formula; case; method; remark; harmonic frequency [cm-1]
hydroxylated α-cristobalite SiO2(101) (single silanols, 4.9 OH/nm²); "loss peak (mostly the O-H stretch of hydrogen-bonded OH bonded to Si; the lower in wavenumber of 2 such) in the infrared difference spectrum (after less before, reacting groups only, field normal to the surface, 20 cm-1 line width) of the step Zr-O-H* + HfCl4 → Zr-O-HfCl3* + HCl (earlier: ZrCl4 binds at O-H and loses Cl as HCl, then H2O replaces the grafted group's Cl with OH, releasing HCl (three times)), 1.6 nm² supercell"; r2SCAN+rVV10; "such values missed their lab check in r2SCAN+rVV10; the product may have lower forms"; 3334